DFT results

According to rev-vdW-DF2, the band of the Hf-O stretch of OH bonded to Hf (mixed with the torsion of OH bonded to Hf; one mode per cell) at the reacting site before the step O-H* + AlEt3 → O-AlEt2* + C2H6 on hydroxylated m-HfO2(-111) surface (OH coverage: 2.3 nm⁻² terminal, 2.3 nm⁻² bridging) (1.3 nm² cell) has a mean length of the stretching bonds of 2.050 Å. At the PBEsol ΔSCF on r2SCAN+rVV10 geometries level, an Al atom (in AlBr; bonded to Br, and to 3 O of the surface) of the adsorbed product of the step O-H* + O-AlBr2* → (O)2AlBr* + HBr (earlier: AlBr3 monomer binds at O-H and loses Br as HBr) on hydroxylated α-Al2O3(0001), with 15.3 bridging OH per nm² (coverage 0.73 per nm²) (remark: not checked against measurements; the product may have lower forms) shows a core-level Al 2p3/2 binding-energy shift (relative to Al bonded to 3 Br in gaseous AlBr3) of -4.34 eV.